Simulation summary

orthorhombic FeMn2Ge3 (space group Cmmm), neutral V_Ge center (site 1 of 2), cell size N_atoms = 36 | r²SCAN+rVV10 (remark: doubtful) | net spin moment of the cell: 39.3 μB
tetragonal ordered GaAs0.8Sb0.2 (space group I-4), neutral Ga_Sb center, cell size N_atoms = 40 | PBEsol (remark: doubtful) | net spin moment of the cell: 0.165 μB | largest spin moment on one atom: 0.021 μB
HgTeSe2, Sb_Se center in a sheet, 1 in every 24 substituted | PBEsol | net spin moment of the cell: 1 μB | largest spin moment on one atom: 0.086 μB
rhombohedral SrB2PtO6 (space group R-3), Ge_B center, dopant: Ge, 7.14% | PBEsol | net spin moment of the cell: 1 μB | largest spin moment on one atom: 0.149 μB
Mg3Cd3Zn2S8 (space group P-4), neutral Zn vacancy (site 1 of 2), 32-atom cell | WC | net spin moment of the cell: 1.96 μB | largest spin moment on one atom: 0.422 μB
monoclinic wolframite NbScO4, Er_Sc center, 1 in every 4 substituted | MVS | net spin moment of the cell: 3 μB | largest spin moment on one atom: 3.664 μB
cubic PtLi2H6 (space group Fm-3m), Ga_Pt center, 1 in every 8 substituted | BEEF-vdW | net spin moment of the cell: 0.999 μB | largest spin moment on one atom: 0.070 μB
stannite ZnCu2SiTe4 (space group I-42m), Zr_Zn center, 1 in every 5 substituted | LDA (remark: doubtful) | net spin moment of the cell: 0.223 μB | largest spin moment on one atom: 0.096 μB